Simulation summary

Calculations on the reaction MoCp(CO)2(NO)* + H* → Mo(CO)2(NO)* + CpH* on Mo(111) with rev-vdW-DF2 (remark: the saddle is only one stage's, and another may be higher; DFT didn't follow the whole path) yield a Mo-C distance in the transition state (breaking bond) of 2.60 Å, a C-H distance in the transition state (forming bond) of 1.18 Å, a magnitude of the transition state's imaginary frequency (rigid slab) of 102 cm-1, a net Bader charge on the adsorbate in the transition state of -3.25 e and a zero-point correction to the forward barrier of 0.00 eV.
With r2SCAN+rVV10, we obtain for a surface Si atom (bonded to H and 3 Si; 0.2 Å below the adsorbate-free surface's top heavy atom) beside reacted SiH2(NHtBu)2 (split into C8H21N2Si (on Si) and H (on Si)) on clean (100) surface of silicon with p(2×2) ordering of buckled dimers (surface coverage 0.42 nm⁻²) (remark: other products may be lower) a bond length Si-H of 1.50 Å, a shortest bond length Si-Si of 2.36 Å and a longest bond length Si-Si of 2.44 Å.
With ωB97M-V//ωB97X-D3(BJ), we obtain for the gas-phase protolysis Ta(OH)2I3 + H2O → Ta(OH)3I2 + HI (remark: this method missed its lab check on activation energies) a transition-state enthalpy at 298 K (relative to the separated reactants, singlet path, step 2 of 2) of -22.9 kJ/mol.
With binary-encounter-Bethe (BEB) theory on G0W0 levels//ωB97X-D3(BJ), we obtain for gaseous SiH(NMe2)2 (name: bis(dimethylamido)hydridosilicon) (remark: not checked against measurements) an electron energy at the peak of the ionization cross section of 70 eV.
With DD-PBE0 on HSE06 geometries, we obtain for the vacancy-Si pair (VN–SiAl) in AlN (charge -1, spin 1/2, about Cs symmetry, nucleus: Al with 3 N at 2.00 to 2.01 Å, with the most spin) a quadrupole coupling eQVzz/h of ²⁷Al of 5.75 MHz and a net spin on the atom (in its Voronoi cell) of 0.215 electrons.
With r2SCAN, we obtain for a Ga atom (neighbours O at 1.81, 1.85 and 1.95 Å; H at 1.55 Å; nearest metal Ga at 2.73 Å; 1.55 Å from the defect) at an O vacancy holding one H (charge +1; as H on metal; the missing O was bonded to 3 Ga; nearest metals Ga at 1.6 Å, Ga at 2.0 Å, Ga at 3.0 Å, Ga at 3.1 Å and Zn at 3.3 Å) in a-Ga-Zn-O (cation ratio Ga:Zn = 5:1) (remark: not checked against measurements; a learned potential made the glass; includes a lasting rearrangement of the glass; without the cell's charged background, about 0.2 eV higher per unit of positive charge; with the core hole its sign may differ) an initial-state Ga 1s binding-energy shift (relative to its element's mean in the defect-free film) of 0.03 eV and an initial-state Ga 1s binding-energy shift (relative to the same atom without the defect) of -0.20 eV.
Calculations on arsenic on the gallium site near the interface of Al2O3 on cation-terminated In0.5Ga0.5As(001) (9.3 Å from interface 2 on the In0.5Ga0.5As side, bottom cation-terminated In0.5Ga0.5As(001) surface in contact with Al2O3) with r2SCAN (remark: one site in one model; one charge is only metastable; the same calculation in HSE06 missed its lab check) yield a transition level above valence band of In0.5Ga0.5As (+2/+1) of -0.11 eV and a transition level above valence band of In0.5Ga0.5As (+1/0) of 0.22 eV.
Calculations on a single Ag adatom at a B step (with a triangular microfacet) of Al(111) with r2SCAN+rVV10 yield a distance to the nearest Al atom (at the step's foot) of 2.58 Å and a magnitude of its Hirshfeld spin moment (at the step's foot) of 0.00 μB.
Calculations on the aqueous conversion of [Ce(C5H7O2)2(H2O)4]⁺ (square antiprismatic, doublet, ligand bound by 4 carbonyl O) to [Ce(C5H7O2)2(H2O)5]⁺ (capped square antiprismatic, doublet, ligand bound by 4 carbonyl O) (balanced by liquid water; ligand, in any protonation state: acetylacetonate) with ωB97M-V/SMD//B3LYP-D4 with 12 explicit outer waters and a learned potential's vibrations (remark: not checked against measurements; unsure by about 10 kJ/mol) yield a standard Gibbs energy change at 25 °C of 20.0 kJ/mol.
Calculations on an O atom (of a hydroxyl; neighbours Ga at 1.90 Å (which has 4 O), Zn at 2.19 Å (4 O), Zn at 2.41 Å (4 O); H at 0.991 Å; 0.99 Å from the defect) at interstitial H (charge +1; as a hydroxyl; nearest metals Zn at 2.4 Å, Ga at 2.5 Å, Zn at 2.6 Å, Zn at 2.6 Å and Zn at 2.8 Å) in a-Ga-Zn-O (cation ratio Ga:Zn = 1:5) with LAK ΔSCF on r2SCAN geometries (remark: a learned potential made the glass; includes a lasting rearrangement of the glass; without the cell's charged background, about 0.2 eV higher per unit of positive charge) yield a core-level O 1s binding-energy shift (relative to its element's mean in the defect-free film) of 1.93 eV.
With rev-vdW-DF2, we obtain for the band of the rock of CH3 bonded to Si (the lower in wavenumber of 2 such; 3 modes per cell) at the reacting site after the step O-H* + SiMe3(NC4H8) → O-SiMe2(NC4H8)* + CH4 on α-cristobalite SiO2(101) surface with 4.9 single silanol groups per nm² (cell area 1.6 nm²) (remark: not checked against measurements; the product may have lower forms; less sure, as it couples to atoms that were held) an infrared intensity (per cell, field normal to the surface) of 7.3 km/mol.
Calculations on Si–O bond cleavage by H2O in the aluminum silicate cluster Si(OH)3-OAl(OH)2(H2O) in aqueous solution (associative reaction in pure water with 3 more waters included explicitly) with LC-ωPBE-D3(BJ)/SMD//B3LYP-D4 (remark: this method missed its lab check; the metal has fewer neighbors than in many solids, so may react far more easily than its film; the metal may hold too few waters; forms with a further bridge, which can be much lower, were left out) yield a log10 of the Eyring rate per bond in s⁻¹ (25 °C, in pure water) of -0.2.
Calculations on the gas-phase reaction MoO(CH3O)Cl3 + CH3OH → MoO(CH3O)2Cl2 + HCl with transition-state theory with Eckart tunneling on ωB97M-V//ωB97X-D3(BJ) (remark: this method missed its lab check on rates) yield a log10 of the reaction probability per collision (100 °C, high-pressure limit) of -5.4, a log10 of the reaction probability per collision (200 °C, high-pressure limit) of -5.4, a log10 of the reaction probability per collision (300 °C, high-pressure limit) of -5.4 and a log10 of the reaction probability per collision (400 °C, high-pressure limit) of -5.3.
Calculations on an F atom (bonded to C, and to Hf of the surface; F-C 1.43 Å, F-surface Hf 2.43 Å) of intact adsorbed hexafluorobutadiene on bare (001) surface of monoclinic HfO2 (surface coverage 0.95 nm⁻²) with HSE06 ΔSCF on r2SCAN+rVV10 geometries (remark: not checked against measurements; the surface is metastable, as it has a lower form; at best metastable, as a reacted form is lower; a bond of the surface opens) yield a core-level F 1s binding-energy shift (relative to F bonded to C in gaseous C4F6, 1.35 Å from its heavy neighbour) of -0.83 eV.
Calculations on the P-Be pair (PN–BeGa) in GaN (Q = 0, S = 1/2, point group ~Cs) with PBEsol on HSE06 geometries yield a net spin on all the Be atoms of 0.06 electrons, a net spin on all the Ga atoms of 0.07 electrons, a net spin on all the N atoms of 0.50 electrons and a net spin on all the P atoms of 0.38 electrons.
Calculations on the reaction Ge-Se + H2O → Ge-OH + H-Se of one molecule with one Ge-Se bond in vitreous GeSe (mean value for 2 representative bonds) with r2SCAN+rVV10 (remark: barely checked against measurements; a learned potential made the glass; probably about 0.2 eV too low, to judge by coupled cluster on molecules; many such bonds gave no path) yield a transition-state energy (relative to the free gas and the empty glass) of 1.48 eV.
With r2SCAN, we obtain for an O atom (bonded to 1 In and 2 Ga; 2.50 Å from the defect) at interstitial H (charge -1; as H on metal; nearest metals Ga at 1.8 Å, In at 1.9 Å, Ga at 2.8 Å, Ga at 3.0 Å and Zn at 3.2 Å) in amorphous In-Ga-Zn oxide (In:Ga:Zn = 1:4:1) (remark: such values missed their lab check; a learned potential made the glass; usually not the lowest form at this charge) a quadrupole coupling C_Q of ¹⁷O of 5.39 MHz and a field-gradient asymmetry η of 0.08.
With r2SCAN on HSE06 geometries, we obtain for a substitutional vanadium impurity at the Si site next to a substitutional Mg impurity at the Si site in 4H-SiC in P63mc, #186 (4H polytype, charge -2, spin 1/2, on the quasi-cubic site of Si and the quasi-cubic site of Si, about C1 symmetry, nucleus: C with 2 Si at 1.81 to 1.82 Å, 1 V at 1.85 Å and 1 Mg at 2.11 Å, 1.85 Å from the atom with the most spin) a net spin on the atom (in its Voronoi cell) of -0.054 electrons.
Calculations on antipolar orthorhombic (Pbca) HfO2 with Mg on 3.12% of the cation sites and Mo on 3.12% of the cation sites (stress-free, one quasi-random Hf30MgMoO64 cell) with r2SCAN (remark: not checked against measurements) yield a shortest edge of the pseudocubic cell of 4.998 Å, a middle edge of the pseudocubic cell of 5.059 Å and a longest edge of the pseudocubic cell of 5.219 Å.
With harmonic transition-state theory on r2SCAN+rVV10//rev-vdW-DF2, we obtain for the reaction SiH2Cl2* → SiHCl2* + H* on Si-terminated PtSi(011) (axes b < a < c) precovered with 6.3 Cl per nm² (1.58 nm² cell) (remark: the same calculation in rev-vdW-DF2 missed its lab check on clean surfaces' barriers; the surface itself rearranges) a log10 of the forward rate constant in s⁻¹ (200 °C) of 1.3, a log10 of the forward rate constant in s⁻¹ (300 °C) of 3.1, a log10 of the forward rate constant in s⁻¹ (400 °C) of 4.3, a log10 of the backward rate constant in s⁻¹ (300 °C, per site at unit coverages) of 4.6 and a log10 of the reaction probability per collision from the gas (300 °C, if the layer doesn't block it) of -10.6.
Calculations on NH2NH adsorbed on the (10-15) surface of ruthenium precovered with 2.2 tmm per nm² (1.35 nm² cell, tmm: trimethylenemethane) with r2SCAN+rVV10//rev-vdW-DF2 (remark: the same calculation in rev-vdW-DF2 missed its lab check on clean surfaces; the layer rearranges into a lower form than its reference; the search may have missed a lower arrangement of the layer) yield a formation energy (against NH3(g) and H2(g)) of 0.24 eV and a change in adsorption energy from the clean surface (positive if weaker) of 0.30 eV.
With PBEsol ΔSCF on r2SCAN+rVV10 geometries, we obtain for an O atom (bonded to C, and to Zr of the surface; O-C 1.17 Å, O-surface Zr 2.43 Å; one of 2 alike) of intact adsorbed W(CO)6 on bare (-111) surface of monoclinic ZrO2 (surface coverage 0.75 nm⁻²) (remark: its lab check passed, but had no case like this) a core-level O 1s binding energy (from the vacuum level of the adsorbate-free surface, calibrated to one measured line) of 537.92 eV and a core-level O 1s binding-energy shift (relative to the substrate's own line) of 2.58 eV.
With r2SCAN with semicore states, we obtain for an O atom (bonded to 3 Ga at 1.84 to 1.93 Å) in amorphous Ga-Zn oxide (Ga:Zn = 2:1) (defect-free, quenched sample 8) (remark: such values missed their lab check; a learned potential made the glass) a quadrupole coupling C_Q of ¹⁷O of 5.14 MHz.
With G0W0@ωB97X-D3(BJ)//ωB97X-D3(BJ), we obtain for gaseous Mo(SiMe3)F5 (name: pentafluoro(trimethylsilyl)molybdenum) (remark: not checked against measurements) a binding energy of occupied level 19 (counted from the highest, with levels of like energy grouped) of 36.5 eV.